1. bare Cu(100), ordered monolayer of the alkyne C10H18 (R-C≡CH → RCC* + ½ H2, R = octyl), 5.26 molecules per nm², 2 per cell: rev-vdW-DF2 (remark: this kind of calculation missed its lab check; such changes were mostly too negative) work function shift relative to the uncoated surface -1.99 eV